Calculated properties

| Compound | Space group | System | Functional | Remark | Result |
|---|---|---|---|---|---|
| Sn4PbS5 | I4/mmm, No. 139 | [001] axis strained uniaxially by +2% | MACE-MPA-0 (machine-learned potential) | - | strain energy per atom 3.067 meV per atom; uniaxial tensile stress (negative in compression) 1.786 GPa |
| wurtzite HgTe | P6_3mc, No. 186 | +1.5% biaxial strain parallel to (11-20) | PET-MAD-S 1.6+D3(BJ) (machine-learned potential) | - | strain energy per atom 3.131 meV per atom; direction-averaged in-plane stress σip (positive for tension) 0.897 GPa |
| WVSi4 | C2/m, No. 12 | +3% biaxial strain parallel to (001) | MACE-MPA-0 (machine-learned potential) | - | strain energy per atom 34.35 meV per atom; direction-averaged in-plane stress σip (positive for tension) 13.35 GPa |
| SnCd2GeO6 | R3, No. 146 | +1% biaxial strain parallel to (0001) | PET-MAD-S 1.6 (machine-learned potential) | - | strain energy per atom 1.881 meV per atom; direction-averaged in-plane stress σip (positive for tension) 3.792 GPa |
| ordered Sn0.25Ge0.625Si0.125 | P3m1, No. 156 | -1.6% biaxial strain parallel to (0001) | GFN1-xTB (tight binding) | - | strain energy per atom 4.989 meV per atom; direction-averaged in-plane stress σip (positive for tension) -1.897 GPa |
| WTa4N5 | P-6m2, No. 187 | [0001] axis strained uniaxially by -1% | PET-OMat-S (machine-learned potential) | - | strain energy per atom 2.267 meV per atom; uniaxial tensile stress (negative in compression) -6.769 GPa |
| ordered Mg0.25Zn0.75Te | Amm2, No. 38 | -0.75% biaxial strain parallel to (001) | DFT-r2SCAN | - | strain energy per atom 0.660 meV per atom; direction-averaged in-plane stress σip (positive for tension) -0.447 GPa |
| Ba4OBr6 | P63mc | -0.75% uniaxial strain along [0001] | DFT-PBE | - | strain energy per atom 0.174 meV per atom; uniaxial tensile stress (negative in compression) -0.197 GPa |
| Al2GaAs3 | P3m1, No. 156 | +2.4% biaxial strain parallel to (0001) | WC | - | strain energy per atom 12.61 meV per atom; direction-averaged in-plane stress σip (positive for tension) 3.470 GPa |
| NbTa2HfN4 | P-6m2, No. 187 | +3.6% biaxial strain parallel to (0001) | PET-OMat-S (machine-learned potential) | - | strain energy per atom 50.92 meV per atom; direction-averaged in-plane stress σip (positive for tension) 19.74 GPa |
| NiFe4 | Fmmm, No. 69 | +1% biaxial strain parallel to (001) | EAM (force field) | - | strain energy per atom 2.641 meV per atom; direction-averaged in-plane stress σip (positive for tension) 3.664 GPa |
| GeSiN2O | P2_1, No. 4 | +2% biaxial strain parallel to (100) | DFT (LDA) | - | strain energy per atom 7.126 meV per atom; direction-averaged in-plane stress σip (positive for tension) 4.584 GPa |
| CuSmBiO4 | I4mm, No. 107 | [100] axis strained uniaxially by +2.4% | PET-OMat-S (machine-learned potential) | - | strain energy per atom 3.320 meV per atom; uniaxial tensile stress (negative in compression) 3.180 GPa |
| MoSSe | - | 2D slab, +2% in-plane uniaxial strain perpendicular to the shortest lattice vector | DFT-PBEsol | - | strain energy per atom 4.133 meV per atom; σ2D (uniaxial, tensile positive) 2.322 N/m |
| FeNi | R-3m, No. 166 | +2% strain along the [11-20] axis, no transverse cell relaxation | MEAM (force field) | - | strain energy per atom 4.041 meV per atom; uniaxial tensile stress (negative in compression) 5.417 GPa |
| Ir2Se3 | Pbcn | +3% biaxial strain in the (001) plane | DFT-PBEsol | doubtful | strain energy per atom 25.19 meV per atom |
| In2SbBi | R3m | -1.6% biaxial strain in the (0001) plane | DFT-PBEsol | - | strain energy per atom 4.639 meV per atom; direction-averaged in-plane stress σip (positive for tension) -1.282 GPa |
| ordered W0.75Mo0.25S2 | Imm2, No. 44 | +1.5% shear deformation between [001] and [010] | GFN1-xTB (tight binding) | - | strain energy per atom 0.136 meV per atom; shear stress 0.165 GPa |
| ordered Cd0.5Hg0.5Se | P-4m2, No. 115 | -4.5% biaxial strain parallel to (001) | Stillinger-Weber (force field) | - | strain energy per atom 29.66 meV per atom; direction-averaged in-plane stress σip (positive for tension) -3.912 GPa |
| VS2 | - | 2D slab, -3% in-plane uniaxial strain perpendicular to the shortest lattice vector | PET-OMat-S (machine-learned potential) | - | strain energy per atom 7.437 meV per atom; σ2D (uniaxial, tensile positive) -2.780 N/m |
| rock-salt LaAs | Fm-3m | +0.5% uniaxial strain along [110] | DFT-PBEsol | - | strain energy per atom 0.182 meV per atom; uniaxial tensile stress (negative in compression) 0.433 GPa |
| ordered Si0.5Ge0.25Sn0.25 | Pmm2, No. 25 | [001] axis strained uniaxially by +2% | DFT-PBEsol | - | strain energy per atom 2.568 meV per atom; uniaxial tensile stress (negative in compression) 1.755 GPa |
| ordered Mg0.4Zn0.6O | R3m, No. 160 | +1.6% biaxial strain parallel to (0001) | rigid-ion Morse (force field) | - | strain energy per atom 4.415 meV per atom; direction-averaged in-plane stress σip (positive for tension) 3.681 GPa |
| Ti2SrBaO6 | P4/mmm, No. 123 | [110] axis strained uniaxially by -0.8% | rigid-ion Morse (force field) | - | strain energy per atom 0.610 meV per atom; uniaxial tensile stress (negative in compression) -1.989 GPa |